DFT results

Within r2SCAN, Zn5SeS4 (I-4) is found to have a shear modulus of 35 GPa and a Young's modulus of 90 GPa.

Within r2SCAN, Au3Si (I4/mmm) is found to have a density of 15.11 g/cm³, an energy above competing phases of 239 meV/atom, a cohesive energy of 3.49 eV/atom and a states at Fermi level of 0.22 per eV per atom.

Within r²SCAN+rVV10, Ba2NiZn (Amm2) is found to have a density of 5.08 g/cm³, an energy above competing phases of 101 meV/atom, a cohesive energy of 2.79 eV/atom and a states at Fermi level of 0.68 per eV per atom.

Within r2SCAN, Al2InN3 (Cmc2_1) is found to have a lattice thermal conductivity in r2SCAN at 300 K in the best direction of 65.37 W/(m K).

NiSnB2O6 (R-3) was studied in Boltzmann equation in r²SCAN+U (remark: without scattering by spins), where its ratio of the best direction's lattice thermal conductivity to the worst's at 300 K by the Boltzmann equation in r2SCAN+U equals 1.25, its lattice thermal conductivity in its worst direction at 300 K by the Boltzmann equation in r2SCAN+U equals 14.60 W/(m K) and its mean lattice thermal conductivity at 300 K by the Boltzmann equation in r2SCAN+U equals 17.08 W/(m K).

La5Ir2 (C2/c) was studied in r2SCAN, where its bulk modulus equals 45 GPa.

Within Boltzmann equation in r²SCAN, with Mg's mass set to 112.4, Cd7MgO8 (P3m1) (temperature: 300, mass of: Mg, mass: 112.4) is found to have a share of the heat-carrying phonons' scattering that is by four-phonon collisions at 300 K by the Boltzmann equation in r2SCAN, with one element's mass changed of 15.8 %, a free path beyond which half of the heat is carried at 300 K by the Boltzmann equation in r2SCAN, with one element's mass changed of 22.7 nm, a lattice thermal conductivity along a at 300 K by the Boltzmann equation in r2SCAN, with one element's mass changed of 7.08 W/(m K), a lattice thermal conductivity along b at 300 K by the Boltzmann equation in r2SCAN, with one element's mass changed of 7.08 W/(m K) and a lattice thermal conductivity along c at 300 K by the Boltzmann equation in r2SCAN, with one element's mass changed of 9.68 W/(m K).

InS (R3m) was studied in HSE06+D3, where its net magnetic moment equals 0.00 μB/atom.

In4CdAs4Se (R3m) was studied in a fit to the RPA's screening (on r²SCAN's bands), where its inverse range of the screening equals 1.14 Å⁻¹.

Cu5Sn2 (Cmcm) was studied in r2SCAN, where its resistivity times mean free path equals 9.0 10⁻¹⁶ Ω m², its resistivity times mean free path, along the best axis equals 8.2 10⁻¹⁶ Ω m², its resistivity times mean free path, along the worst axis equals 11.1 10⁻¹⁶ Ω m² and its spin polarisation of the current, negative for the minority spin equals 0.00 %.

Within HSE06, AlGeO3 (P-31m) is found to have a static dielectric constant of 7.8.

Zr4AlN3 (P6_3/mmc) was studied in r2SCAN, where its phonon-limited resistivity at 300 K along the best direction in r2SCAN equals 57.79 μΩ cm.

Within a thermal average over PBEsol's bands (fitted to HSE06's), TiSrN2 (P4/nmm) is found to have an electrons' conductivity mass of 0.30 mₑ.

Within r²SCAN+rVV10, BiGe2Te4 (Cmcm) is found to have a density of 7.09 g/cm³, an energy above competing phases of 127 meV/atom, a cohesive energy of 2.98 eV/atom and a states at Fermi level of 0.56 per eV per atom.

Ga4C3 (R-3m) was studied in r2SCAN, where its formation energy equals 0.46 eV/atom.

Ti3CdN2 (P6_3/mmc) was studied in r2SCAN, where its net magnetic moment equals 0.00 μB/atom.